DFT results

Task: estimate the r2SCAN+rVV10 result for the reaction O-Zr(C5H5)(NMe2)2* → O-Zr(C5H5)(NMeCH2)* + HNMe2 (hydrogen transfer between ligands; following O-H* + ZrCp(NMe2)3 → O-Zr(C5H5)(NMe2)2* + HNMe2; the grafted Zr is bonded to two O of the surface) on hydroxylated monoclinic ZrO₂(1̄11) with 4.5×10¹⁴ cm⁻² bridging OH groups (slab model with a 1.33 nm² lateral cell) (remark: not checked against measurements).
Answer: reaction energy including product desorption 2.42 eV, reaction energy to infinitely separated products (best site among those sampled) 1.92 eV, surface reaction energy excluding product desorption 1.75 eV and ΔE_des of the gaseous product 0.67 eV

Task: estimate the RPBE ΔSCF on r2SCAN+rVV10 geometries result for a C atom (bonded to 2 H, C and Ru; one of 2 alike) of gaseous (2,4-dimethylpentadienyl)(ethylcyclopentadienyl)ruthenium (Ru(EtCp)(dmpd)) (molecule in vacuo) (remark: its lab check passed, but lacked some of these elements).
Answer: C 1s CEBE (vs. vacuum, calibrated to one measured line) 289.00 eV and ΔBE(C 1s) vs. gas-phase CH₄ (reference C bonded to 4 H) -1.84 eV